* HgZnSeTe (Pmm2), +0.5% biaxial strain parallel to (100): SevenNet-0 (machine-learned potential) strain energy 0.298 meV/atom, mean biaxial stress (tension positive) 0.319 GPa
* scandium yttrium nitride Sc2YN3 (P-3m1), +1% equibiaxial strain in (0001), other strain components zero: PET-OMat-S (machine-learned potential) strain energy 3.415 meV/atom, mean biaxial stress (tension positive) 4.281 GPa
* barium titanium platinum oxide Ba4Ti2PtO10 (Cmce), [010] axis strained uniaxially by +2%: PET-MAD-S 1.6 (machine-learned potential) strain energy 2.131 meV/atom, σ_uniaxial (tensile > 0) 2.235 GPa
* In3P2As (Cm), -3% equibiaxial strain in (001), other strain components zero: DFT (PBE) strain energy 22.75 meV/atom, mean biaxial stress (tension positive) -4.670 GPa
* vanadium telluride VTe2, two-dimensional structure, in-plane εxx = εyy = +2%: DFT-LDA (remark: doubtful) strain energy 6.167 meV/atom
* MgAgAs-type PtTiGe, +1% equibiaxial strain in (111), other strain components zero: DFT (PBEsol) strain energy 4.110 meV/atom, mean biaxial stress (tension positive) 3.725 GPa
* demicheleite-(Cl) (BiSCl), -0.5% biaxial strain parallel to (001): SevenNet-0+D3(BJ) (machine-learned potential) strain energy 0.108 meV/atom, mean biaxial stress (tension positive) -0.134 GPa
* GeSi2N4 (Pm), -3.6% biaxial strain parallel to (100): GFN1-xTB (tight binding) strain energy 29.64 meV/atom, mean biaxial stress (tension positive) -11.51 GPa
* chromium iron nickel phosphide CrFeNi2P2 (P-62m), +3% biaxial strain parallel to (0001): PET-OMat-S (machine-learned potential) strain energy 16.33 meV/atom, mean biaxial stress (tension positive) 7.174 GPa
* Ni4GeSi (Pmc21), -2.4% biaxial strain in the (100) plane, other dimensions held: PET-OMat-S (machine-learned potential) strain energy 16.83 meV/atom, mean biaxial stress (tension positive) -10.50 GPa
* CuPt-ordered InP0.5As0.5, +3% biaxial strain parallel to (10-10): DFT (PBEsol) strain energy 15.87 meV/atom, mean biaxial stress (tension positive) 3.106 GPa
* Ba2Sr2Sn3Si5 (Cm), -1% biaxial strain in the (001) plane: MACE-MPA-0 (machine-learned potential) strain energy 2.101 meV/atom, mean biaxial stress (tension positive) -1.220 GPa